{"compound": "MnP-type palladium monosilicide", "space_group": "Pnma", "method": "GGA-PBEsol", "density of states within about 0.4 eV of the Fermi energy [states/eV per atom]": 0.264}
{"compound": "ordered Al0.5Ga0.5N", "space_group": "P-3m1", "system": "(4+4) SL", "method": "GGA-PBE", "hole eff. mass (directional harmonic avg.) [m0]": 0.510}
{"compound": "Hf4Pt2AlGa", "space_group": "Pmmm", "system": "(2+2) SL", "method": "r²SCAN", "density of states within about 0.4 eV of the Fermi energy [states/eV per atom]": 0.789}
{"compound": "ordered Cd0.5Hg0.5S", "space_group": "P3m1", "system": "(3+3) SL", "method": "Stillinger-Weber (force field)", "cell volume per atom [Å3/atom]": 25.0}